Computed values

A freestanding sheet of monoclinic ordered Cd₀.₅Zn₀.₅Cl₂ in C2/m (2 layers thick) was studied in LDA, where its conduction band minimum below the vacuum level equals 4.33 eV.
In4AlP2As3 in C2 was studied in PBEsol, where its formation energy from the elements equals -0.26 eV/atom.
Within r²SCAN, a freestanding sheet of rhombohedral NiTe in R3̄m (2 layers thick) is found to have a work function of 4.69 eV.
Within PBEsol, a neutral O vacancy (next to 3 Mg and 1 Zn) in MgCaZnO3 in P3m1 (24-atom cell) is found to have an average outward breathing displacement of the defect's nearest neighbours of -0.033 angstrom and a largest displacement of a host atom of 0.288 angstrom.
orthorhombic In₃P₂Sb(010) surface in Imm2 (12.9 Å thick film) was studied in PET-OMat-S (machine-learned potential), where its surface energy γ equals 0.56 J m-2.
Within PBEsol, orthorhombic BaBr₂(001) surface (14.8 Å thick film) is found to have a computed direct band gap of 4.368 eV.
Within PBE0, the neutral Al_In defect in tetragonal ordered In₀.₅Al₀.₅Sb in P4̄m2 (32-atom supercell) is found to have a computed widest band gap in the vicinity of the Fermi level of 2.201 eV and a computed E_gap (HOMO-LUMO) of 2.201 eV.
Within LAK, Co3Ir in P63/mmc is found to have a density of states N(E) averaged over approximately EF ± 0.4 eV of 0.737 states/eV per atom, a spin polarisation near the Fermi level of -63.89 % and a maximum local spin moment of 2.035 μ_B.
LuInTa2O8 in P2 was studied in r²SCAN, where its volume per atom equals 12.3 Å³/atom.
Within PBEsol+D3, the neutral V_Ga defect in rhombohedral GaAlIn₂O₆ in R3 (40-atom supercell) is found to have a total spin moment ms of the cell of 3 μ_B and a maximum local spin moment of 0.331 μ_B.
The As_Ge defect (next to 2 Si and 2 Sn) in tetragonal SnSi₂Ge₃ in I4̄m2 (biaxial ε∥ = +1% on (001), doping level 1/15) was studied in optB86b-vdW, where its computed E_gap (HOMO-LUMO) equals 0.000 eV.
Within PBE+D4, tolbachite (CuCl₂) is found to have a computed Eg of 0.89 eV.
Within PBEsol, orthorhombic VNbTi₂Si₈ in C222 is found to have an average distance d_avg from Nb to the 10 nearest atoms of 2.682 angstrom.
trigonal ordered InAs₀.₅Sb₀.₅(112̄0) surface in P3m1 (4.4 Å thick film) was studied in PET-OMAD-S (machine-learned potential), where its surface energy γ equals 0.38 J m-2.
Within PBEsol, the neutral V_Pd defect in tetragonal Pd₂CaSi₂ in I4/mmm (25-atom supercell) is found to have a density of states N(E) averaged over approximately EF ± 0.4 eV of 0.512 states/eV per atom.
Measurements on bulk BiOBr (P4/nmm) find a smallest direct gap of 3.0 eV (293 K, optical absorption). A sheet of tetragonal BiOBr in P4/nmm (3 layers) was studied in r2SCAN+D3(BJ), where its computed direct band gap equals 2.933 eV.
Within PBE, orthorhombic GaPd₂(010) surface in Pnma (6.2 Å thick film) is found to have a mean nearest-neighbour distance of 2.552 angstrom, a film thickness t from the outermost nuclear positions of 4.194 angstrom and a minimum distance between any two atoms of 2.522 angstrom.
Within EAM (force field), tetragonal Cu₅Ni(110) surface in P4/mmm (3.6 Å thick film) is found to have a surface energy γ of 2.31 J m-2.
Within vdW-DF-cx, tetragonal ordered Sn₀.₃₇₅Si₀.₆₂₅ in I4̄2m is found to have a volume per atom of 20.5 Å³/atom.
The neutral V_Te defect (site 1 of 5) in trigonal Bi₅SbSeTe₅ in P3m1 (supercell size: 36 atoms, reference: pure elements) was studied in PBE+D3 (remark: doubtful: it includes the strain energy of another functional's geometry), where its formation energy E_f equals 1.56 eV.
A neutral O interstitial in rock-salt ZrN in Fm-3m (32-atom cell, Zr-rich) was studied in PBEsol (remark: doubtful: it includes the strain energy of another functional's geometry), where its formation energy E_f equals -0.65 eV.
A slab model of the (110) surface of Mo (~9 Å thick, outermost Mo replaced by Ta) was studied in PBEsol, where its density of states N(E) averaged over approximately EF ± 0.2 eV equals 0.679 states/eV per atom.
Within PBE, Ta2NbCN2 in Amm2 is found to have a formation energy from the elements of -0.90 eV/atom.
rhombohedral Si₂CGe in R3m was studied in PBEsol, where its density of states N(E) averaged over approximately EF ± 0.4 eV equals 0.266 states/eV per atom.
The K_Ba defect in tetragonal SnTaBa₂O₆ in P4/mmm (doped with 25% potassium) was studied in LDA, where its density of states N(E) averaged over approximately EF ± 0.4 eV equals 0.077 states/eV per atom.
Within revPBE, a slab model of the (111) surface of Ag₂O (~8 Å thick, outermost O replaced by Se) is found to have a computed Eg of 0.88 eV.
cubic Ti₄C₃N in Pm3̄m was studied in vdW-DF, where its density of states N(E) averaged over approximately EF ± 0.4 eV equals 0.241 states/eV per atom.
Within r²SCAN, a slab model of the (001) surface of NbC (~11 Å thick, outermost Nb replaced by Ti) is found to have a work function of 3.96 eV.
Within PBEsol, orthorhombic MoGeSi(010) surface in Fdd2 (6.6 Å thick film) is found to have a surface energy γ of 1.80 J m-2.
Within rev-vdW-DF2, a freestanding sheet of Mg₃Br₄Cl₂ is found to have an ionization energy of 8.17 eV.
Within PBE, the neutral Mg_Zn defect in rhombohedral Sn₂ZnMgO₆ in R3 (40-atom supercell) is found to have a largest displacement of a host atom of 0.032 angstrom.
Within vdW-DF-C09, the (10-11) surface of A-type Lu2O3 in P-3m1 (8.1 Å film) is found to have a surface energy γ of 1.34 J m-2.